| formula | case | theory | remark | Bader charge of the reacting Br atom at the transition state [e] |
|---|---|---|---|---|
| Ir(111) with a terrace Br coverage of 1.0 nm⁻² | etch step *IrBr2 + *Br → IrBr3(g) (the Ir is an adatom, and takes Br from the terrace), 1.02 nm² cell | r²SCAN+rVV10 | - | -0.29 |
| Mo(110) with a terrace Br coverage of 0.9 nm⁻² | etch step *MoBr2 + *Br → MoBr3(g) (the Mo is an adatom, and takes Br from the terrace), 1.12 nm² cell | r²SCAN+rVV10 | other bonds change too; the saddle may be that of another motion | -0.58 |